HSE06 ΔSCF on r2SCAN+rVV10 geometries gives a surface Zr atom (bonded to 6 O, and to N of the adsorbate; 1.5 Å below the adsorbate-free surface's top heavy atom) beside intact adsorbed SiMe3(NMe2) on (1̄11)-oriented monoclinic ZrO₂ after surface hydroxylation (4.5 × 10¹⁴ OH/cm² in bridging sites) (areal coverage of 0.75 per square nanometer) (remark: its lab check passed, but had no case like this; its calibration, in a metal, may not carry over; a bond of the surface opens; less sure for a transition metal in a compound) an EB(Zr 3d5/2) (adsorbate-free surface E_vac = 0, calibrated to one experimental line) of 186.04 eV.

r2SCAN ΔSCF on r2SCAN+rVV10 geometries predicts that a Zr atom (in C4H13N2OZr; bonded to 2 N and O, and to 2 O of the surface) of the adsorbed product of the step O-Zr(NMe2)3* + H2O → O-Zr(NMe2)2(OH)* + HNMe2 (earlier: Zr(NMe2)4 binds at O-H and loses NMe2 as HNMe2) on α-cristobalite SiO2(101) with 4.9 single silanols per nm² (coverage 0.61 per nm²) (remark: its lab check passed, but had no case like this; its calibration, in a metal, may not carry over; the product may have lower forms; less sure for a transition metal in a compound) has an EB(Zr 3d5/2) (adsorbate-free surface E_vac = 0, calibrated to one experimental line) of 187.04 eV.